Calculated properties

Calculations on initially bare Ge(100), with buckled dimers (p(2×2)), after adsorbing 9.4 N per nm² (1.28 nm² cell) with r2SCAN+rVV10 (remark: a rebuilt layer, which a real surface needn't reach; from a provisional projection) yield a pre-modification mean ICOHP of the Ge-Ge back bonds that survive, at surface Ge that becomes bonded to 3 added N of -4.73 eV and an avg. ICOHP (Ge–Ge back bonds, intact), after modification, surface Ge bound to 3 added N of -5.18 eV.